Computed values

Task: estimate the PBEsol result for the trigonal NaKCsP (10-10) surface (P-3m1, #164) (9.0 Å slab).
Answer: electron affinity 1.79 eV

Task: estimate the r2SCAN result for the tetragonal Y2CaAs2 (101) surface (P4/mbm, #127) (10.5 Å slab).
Answer: electron affinity 3.05 eV